Simulation summary

[r2SCAN+rVV10 and HSE06] MgMnSe2 [P-4m2]: highest polar longitudinal optical phonon frequency = 340 cm^-1
[r2SCAN and r2SCAN+rVV10] BS₂ [P2₁/c]: highest polar longitudinal optical phonon frequency = 1017 cm^-1
[r2SCAN and r2SCAN+rVV10] AgIn₅S₈ (silver indium sulfide) [P4̄2m]: highest polar longitudinal optical phonon frequency = 358 cm^-1
[r2SCAN meta-GGA] 4H-AlN [P6₃mc]: highest polar longitudinal optical phonon frequency = 917 cm^-1 [measured: AlN (wurtzite, P63mc): zone-centre LO phonon 917 cm⁻¹ (E1)]
[r2SCAN meta-GGA] BH₄Na [P4₂/nmc]: highest polar longitudinal optical phonon frequency = 2458 cm^-1
[r2SCAN and r2SCAN+rVV10] InGaS₃ (indium gallium sulfide) [Cmc2₁]: highest polar longitudinal optical phonon frequency = 419 cm^-1
[r2SCAN+U and HSE06] LaMoO₄ (lanthanum molybdenum oxide) [Cmcm]: highest polar longitudinal optical phonon frequency = 903 cm^-1
[r2SCAN meta-GGA] Sr₂PbO₄ (strontium lead oxide) [Pbam]: highest polar longitudinal optical phonon frequency = 557 cm^-1
[r2SCAN and r2SCAN+rVV10] Mo₂S₄Se₂W [P3m1]: highest polar longitudinal optical phonon frequency = 466 cm^-1
[r2SCAN meta-GGA] BaV2SiO8 [P-3]: highest polar longitudinal optical phonon frequency = 1008 cm^-1
[r2SCAN meta-GGA] In₂MoO₆ (indium molybdenum oxide) [P4₂/mnm]: highest polar longitudinal optical phonon frequency = 754 cm^-1
[r2SCAN and r2SCAN+rVV10] ordered CdTe₀.₇₅S₀.₂₅ [Pmm2]: highest polar longitudinal optical phonon frequency = 274 cm^-1
[r2SCAN meta-GGA] orthorhombic perovskite GaO₃Y: highest polar longitudinal optical phonon frequency = 666 cm^-1
[r2SCAN+U and HSE06] MnFeV₄O₁₂ (manganese iron vanadium oxide) [C2]: highest polar longitudinal optical phonon frequency = 1013 cm^-1
[r2SCAN and r2SCAN+rVV10] AgHg₂AlTe₄ (silver mercury aluminum telluride) [I4̄2m]: highest polar longitudinal optical phonon frequency = 309 cm^-1
[r2SCAN meta-GGA] Tm3Au3Sb4 [I-43d]: highest polar longitudinal optical phonon frequency = 171 cm^-1